Calculated properties

## Cu2GaBS4 in I-4
PET-OMAD-S (machine-learned potential) results
wavenumber of the lowest-lying optical phonon at the Brillouin zone centre (negative if imaginary): 84.78 cm^-1
directionally averaged lattice thermal conductivity κ_L at room temperature: 6.819 W/(m K)
lattice thermal conductivity κ_⊥ (normal to c) at room temperature: 6.712 W/(m K)
c-axis phonon thermal conductivity κ_ph at room temperature: 7.033 W/(m K)
lattice thermal conductivity (κ_xx + κ_yy + κ_zz)/3 at room temperature with one isotope per element: 6.885 W/(m K)

## HgSnCl₆ in R-3, no. 148
HSE results
wavenumber of the lowest-lying optical phonon at the Brillouin zone centre (negative if imaginary): 37.79 cm^-1

## CsBiTe₂ in R3m, no. 160
r²SCAN results
wavenumber of the lowest-lying optical phonon at the Brillouin zone centre (negative if imaginary): 41.72 cm^-1
directionally averaged lattice thermal conductivity κ_L at room temperature: 1.008 W/(m K)
lattice thermal conductivity κ_⊥ (normal to c) at room temperature: 1.103 W/(m K)
c-axis phonon thermal conductivity κ_ph at room temperature: 0.819 W/(m K)
lattice thermal conductivity (κ_xx + κ_yy + κ_zz)/3 at room temperature with one isotope per element: 1.010 W/(m K)

## Na₂ScInCl₆ in R3, no. 146, at the lattice parameters of Na₂ScInBr₆
GGA-PBEsol results
wavenumber of the lowest-lying optical phonon at the Brillouin zone centre (negative if imaginary): 32.79 cm^-1
mean electronic dielectric constant ε_∞: 3.070
orientationally averaged refractive index in the long-wavelength limit: 1.752
optical birefringence (extraordinary minus ordinary): -0.013

## Na₂CaPbBr₆ in R3, no. 146
vdW-DF results
wavenumber of the lowest-lying optical phonon at the Brillouin zone centre (negative if imaginary): 45.89 cm^-1

## Hf3VCN3 in I4mm
PET-OMat-S (machine-learned potential) results
remark: not the ground state
wavenumber of the lowest-lying optical phonon at the Brillouin zone centre (negative if imaginary): 140.2 cm^-1

## Ti₃Mo₂Pt in P4/mmm, no. 123
PET-OMat-S (machine-learned potential) results
wavenumber of the lowest-lying optical phonon at the Brillouin zone centre (negative if imaginary): 59.76 cm^-1

## ScPt₂Zn in I4/mmm, no. 139, uniaxially strained by -1.5% along [100]
HSE results
wavenumber of the lowest-lying optical phonon at the Brillouin zone centre (negative if imaginary): 102.0 cm^-1

## cubic antiperovskite Mn₃AgN
MACE-MPA-0 (machine-learned potential) results
remark: not the ground state
wavenumber of the lowest-lying optical phonon at the Brillouin zone centre (negative if imaginary): 147.2 cm^-1

## HgZn₄S₄Se in R3m, no. 160
r²SCAN results
wavenumber of the lowest-lying optical phonon at the Brillouin zone centre (negative if imaginary): 21.88 cm^-1

## V2CIn in P63/mmc
PET-OMat-S (machine-learned potential) results
wavenumber of the lowest-lying optical phonon at the Brillouin zone centre (negative if imaginary): 68.59 cm^-1

## Ca₃AlO in Pm-3m, no. 221, uniaxially strained by +1% along [110]
MACE-MPA-0 (machine-learned potential) results
wavenumber of the lowest-lying optical phonon at the Brillouin zone centre (negative if imaginary): 124.0 cm^-1

## Rb₃NaAuICl₂ in Pm, no. 6
r²SCAN results
wavenumber of the lowest-lying optical phonon at the Brillouin zone centre (negative if imaginary): 28.62 cm^-1
mean electronic dielectric constant ε_∞: 2.818
orientationally averaged refractive index in the long-wavelength limit: 1.679

## HfTa3C2As2 in P3m1
GGA-PBEsol results
wavenumber of the lowest-lying optical phonon at the Brillouin zone centre (negative if imaginary): 85.37 cm^-1
ρ_ph(300 K) in the ab plane: 18.62 uOhm cm
phonon-limited electrical resistivity ρ_c at room temperature: 16.85 uOhm cm
electron-phonon coupling parameter: 0.324
electron MFP at room temperature: 10.54 nm

## Mg₂Co₃As in R-3m, no. 166
SevenNet-0 (machine-learned potential) results
wavenumber of the lowest-lying optical phonon at the Brillouin zone centre (negative if imaginary): 100.9 cm^-1

## Ra₂CdSeO₆ in Fm-3m, no. 225, at the lattice parameters of Ra₂ZnSeO₆
GGA-PBEsol results
wavenumber of the lowest-lying optical phonon at the Brillouin zone centre (negative if imaginary): 107.4 cm^-1

## MoW₃O₁₂ in Pm, no. 6, (001) plane strained biaxially by +0.8%
HSE results
wavenumber of the lowest-lying optical phonon at the Brillouin zone centre (negative if imaginary): -146.6 cm^-1

## LaScAuSi₂ in I-4m2, no. 119
GGA-PBEsol results
wavenumber of the lowest-lying optical phonon at the Brillouin zone centre (negative if imaginary): 88.47 cm^-1
ρ_ph(300 K) in the ab plane: 81.76 uOhm cm
phonon-limited electrical resistivity ρ_c at room temperature: 41.71 uOhm cm
electron-phonon coupling parameter: 0.411
electron MFP at room temperature: 3.896 nm

## ZrNi₂In in Fm-3m, no. 225, at the lattice parameters of TiNi₂In
r²SCAN results
wavenumber of the lowest-lying optical phonon at the Brillouin zone centre (negative if imaginary): 131.1 cm^-1

## Ba₃Sb₂O₈ in R-3m, no. 166
GGA-PBEsol results
wavenumber of the lowest-lying optical phonon at the Brillouin zone centre (negative if imaginary): -62.05 cm^-1

## MgLa₂TiO₆ in C2/m, no. 12
GGA-PBEsol results
wavenumber of the lowest-lying optical phonon at the Brillouin zone centre (negative if imaginary): 81.36 cm^-1

## B1 cadmium oxide, (110) plane strained biaxially by -0.75%
r²SCAN results
wavenumber of the lowest-lying optical phonon at the Brillouin zone centre (negative if imaginary): 259.9 cm^-1

## BaNi2P2 in I4/mmm, +3.6% biaxial strain in the (001) plane
HSE results
wavenumber of the lowest-lying optical phonon at the Brillouin zone centre (negative if imaginary): -76.95 cm^-1

## Ti2PdAu3 in P4mm
HSE results
wavenumber of the lowest-lying optical phonon at the Brillouin zone centre (negative if imaginary): 61.75 cm^-1